DFT results

We ran PET-MAD-S 1.6 (machine-learned potential) on tetragonal AuAlS$_{2}$ in P4$_{2}$/m, No. 84 and found that its formation energy from the elements is -0.80 eV atom⁻¹.

We ran DFT-HSE06 on YNi2B2 in Fddd and found that its formation energy from the elements is -0.40 eV atom⁻¹.

We ran r²SCAN+SOC on hexagonal TiCrB$_{4}$ in P6/mmm, No. 191 (using the MnCrB$_{4}$ cell parameters) and found that its N(E) within ~0.4 eV of E$_{F}$ is 0.407 states/eV per atom.

When a two-dimensional crystal of BiOI is calculated with SevenNet-0 (machine-learned potential), the average in-plane Young's modulus of the sheet is 65.54 N/m.